Calculations on C₁₈H₂₀MnN₄O₈ [P1̄] with r2SCAN+rVV10 yield a spontaneous magnetization of 0.13 T.
With r2SCAN, we obtain for Ti11Fe4Zn9 [Cmmm] a spontaneous magnetization of 0.15 T and a degree of spin polarisation at the Fermi energy of -11 %.
Calculations on Li5Nb6O18 [P1] with r2SCAN yield a spontaneous magnetization of 0.036 T.
Calculations on CsTlNbBr₆ [C2/c] with r2SCAN+rVV10 yield a spontaneous magnetization of 0.035 T.